PBEsol run on AuMg2AlTe4 (space group I-42m), pressure: 1.5 GPa (remark: doubtful) finished: mean electronic relative permittivity = 8.154, long-wavelength refractive index (mean over directions) = 2.856